1. Mg₄STe₃ (No. 25): DD-RSH-CAM with spin-orbit coupling computed band gap 3.20 eV
2. alpha-quartz beryllium fluoride (No. 152), temperature: 300: HSE06 hybrid DFT lattice thermal conductivity in its best direction at 300 K by the Boltzmann equation in HSE06 2.46 W/(m K), mean lattice thermal conductivity with one isotope of each element at 300 K by the Boltzmann equation in HSE06 1.99 W/(m K), share of the heat-carrying phonons' scattering that is by four-phonon collisions at 300 K by the Boltzmann equation in HSE06 32.0 %, free path beyond which half of the heat is carried at 300 K by the Boltzmann equation in HSE06 1.6 nm, lattice thermal conductivity along a at 300 K by the Boltzmann equation in HSE06 1.75 W/(m K), lattice thermal conductivity along b at 300 K by the Boltzmann equation in HSE06 1.75 W/(m K)
3. AlCa₃Ga₃ (No. 44): r2SCAN meta-GGA shear modulus 25 GPa, Young's modulus 60 GPa
4. Na₅NbO₅ (No. 15): HSE06 hybrid DFT computed least direct gap 4.18 eV
5. Ag₂Mg₃ (No. 139): r2SCAN+rVV10 computed band gap 0.00 eV
6. Ag2ZnSnS4 (I-42m): HSE06 hybrid DFT computed band gap 1.36 eV
7. Cd₇MgSe₈ (No. 216): r2SCAN+rVV10 density 5.33 g/cm³, energy above competing phases 5 meV/atom, cohesive energy 2.86 eV/atom
8. CaTe (I-4m2): r2SCAN+rVV10 formation energy -1.63 eV/atom; vs experiment: CaTe (B1, Fm-3m): formation enthalpy = -263.6 kJ/mol (298.15 K)
9. BaSiO3 (I41/a): HSE06 hybrid DFT formation energy -2.75 eV/atom; vs experiment: BaSiO3 (P212121): formation enthalpy = -1623.6 kJ/mol, or -3.3655 eV/atom (298 K)
10. F₇Lu₂Na (No. 166): DD-r2SCANH with spin-orbit coupling excess of the least direct gap over the band gap by DD-r2SCANH 0.02 eV
11. Ac₂GeO₅ (No. 62): r2SCAN meta-GGA net magnetic moment 0.00 μB/atom
12. TaO (Pm-3m), wavelength: 633, thickness: 10: r2SCAN, from the optical spectrum plasma energy of the free electrons 5.37 eV